Calculated properties

When a free-standing (001) film of 6 cation layers cut from θ (C2/m) Al2O3 (indexed on a 11.8 × 2.9 × 5.6 Å cell, 2×1 cell, with 2 × (O replaced by NH) on each face per 34 Å² cell) is calculated with LDA on r²SCAN+rVV10 geometries (remark: not checked against measurements), the surface energy γ (mean of both faces, relative to the crystal and free NH3 and H2O at 0 K) is 2.68 J m-2, the energy relative to the bulk α (corundum, R-3c) phase and free NH3 and H2O at 0 K is 604.1 meV per cation, the energy of the crystal that it was cut from relative to the bulk α (corundum, R-3c) phase is 127.8 meV per cation and the reaction energy relative to the bare film per O replaced by NH, with NH₃ consumed and H₂O released (negative if favorable) is 0.042 eV. We ran r²SCAN+rVV10 on a free-standing (100) film of 6 cation layers cut from polar orthorhombic (Pca21) ZrO2 (polar axis c, at -3% biaxial strain, bare) (remark: not checked against measurements) and found that its surface energy γ (mean of both faces, relative to the equally strained crystal) is 1.86 J m-2, its total energy referenced to the zero-strain bulk monoclinic phase (space group P21/c) is 577.5 meV per cation, its energy of the corresponding bulk at the same strain with respect to unstrained monoclinic (P21/c) bulk is 109.4 meV per cation and its absolute vacuum-level difference between the two surfaces is 0.00 eV. When a freestanding Hf₀.₅Zr₀.₅O₂ membrane with (010) faces and 6 cation layers, derived from the monoclinic P21/c polymorph (Hf and Zr ordered on alternate planes, bare 1×2 slab) is calculated with PBEsol on r²SCAN+rVV10 geometries (remark: not checked against measurements), the surface energy γ (mean of both faces) is 1.40 J m-2, the energy above the bulk monoclinic (P21/c) polymorph is 385.7 meV per cation and the absolute vacuum-level difference between the two surfaces is 0.02 eV. When a free-standing (010) film of 6 cation layers cut from monoclinic (P21/c) HfO2 (at -1.5% biaxial strain, bare) is calculated with PBEsol on r²SCAN+rVV10 geometries (remark: not checked against measurements), the surface energy γ (mean of both faces, relative to the equally strained crystal) is 1.46 J m-2, the total energy referenced to the zero-strain bulk monoclinic phase (space group P21/c) is 401.8 meV per cation, the energy of the corresponding bulk at the same strain with respect to unstrained monoclinic (P21/c) bulk is 14.4 meV per cation and the absolute vacuum-level difference between the two surfaces is 0.00 eV. We ran r²SCAN+rVV10 on the 6-cation-layer CeO₂(100) slab (fluorite, Fm-3m) in vacuum (H₂O uptake: 1 per 29 Å² per face) (remark: this method missed its lab check) and found that its surface energy γ (mean of both faces, relative to the crystal and free H2O at 0 K) is 0.93 J m-2 and its mean H₂O uptake energy per molecule, relative to the adsorbate-free film (negative if downhill) is -1.814 eV. We ran optB88-vdW//rev-vdW-DF2 on the (110) surface plane of tetragonal diplatinum silicide (Pt₂Si) (I4/mmm, No. 139) (outer planes as cut: Si/Pt2/Si/Pt2 at depths of 0.0/1.4/2.8/4.2 Å, axes: 4.0 × 4.0 × 6.0 Å) (remark: not checked against measurements) and found that its surface energy γ (at mid-range chemical potentials) is 1.77 J m-2. When a cubic MgO (100) slab model (rock salt, Fm-3m, 4 cation layers, no substrate) (pristine surface) is calculated with PBEsol in Quantum ESPRESSO on r²SCAN+rVV10 geometries (remark: not checked against measurements), the surface energy γ (mean of both faces) is 0.98 J m-2. We ran r²SCAN+rVV10 on rescaled PBEsol geometries on the (01-14) surface of Ru (P63/mmc) (unreconstructed, vicinal to (0001)) (remark: not checked against measurements) and found that its surface energy γ is 3.63 J m-2. We ran r²SCAN+rVV10 on a freestanding (100)-oriented brookite (Pbca) TiO₂ film 6 cation layers thick (indices for (a, b, c) = (9.2, 5.4, 5.1) Å, 1 NH₃(ads) per 28 Å² on each side) (remark: not checked against measurements) and found that its surface energy γ (mean of both faces, relative to the crystal and free NH3 at 0 K) is 0.49 J m-2. When a wurtzite ZnO (10-10) slab model (space group P63mc, 6 cation layers, no substrate) (2×1 cell, with 1 × (3 O replaced by 2 N) on each face per 34 Å² cell) is calculated with PBEsol on r²SCAN+rVV10 geometries (remark: not checked against measurements), the surface energy γ (mean of both faces, relative to the crystal and free NH3 and H2O at 0 K) is 2.75 J m-2, the energy relative to the bulk wurtzite (P63mc) phase and free NH3 and H2O at 0 K is 479.6 meV per cation, the substitution energy relative to the bare film per 3 O replaced with 2 N, with NH₃ as reactant and H₂O as product (negative if favourable) is 3.659 eV and the absolute vacuum-level difference between the two surfaces is 0.01 eV. We ran rev-vdW-DF2 on the (010) surface of ZrSi2 (Cmcm) (outer planes as cut: Zr/Si/Si/Zr at depths of 0.0/0.8/2.3/3.1 Å, axes: 3.7 × 14.8 × 3.7 Å) (remark: not checked against measurements) and found that its surface energy γ (at mid-range chemical potentials) is 2.35 J m-2, its surface energy γ (Si-poor limit) is 2.28 J m-2 and its surface energy γ (Si-rich limit) is 2.41 J m-2.